DFT results

Crystal	Space group	Method	Result
orthorhombic Sr₃MnO₄	Pmmm, #47	DFT-HSE06	computed E_g 0.00 eV
orthorhombic La₂Co₃Ni₇	Pmma, #51	DFT-r2SCAN	maximum local magnetic moment 1.89 Bohr magnetons; J_s 0.50 T; absolute spin polarisation at the Fermi level 51 %; energy change from FM to the most stable non-FM ordering 6 meV per magnetic atom